According to DFT-PBEsol, Sr3HfTi2O9 (Cmmm, orthorhombic) (under biaxial strain of +1% in the (001) plane) has a harmonic average of the effective mass of holes over crystal directions of 1.282 m0, an E_strain of 2.773 meV/atom and a ⟨σ∥⟩ (tension positive) of 3.766 GPa.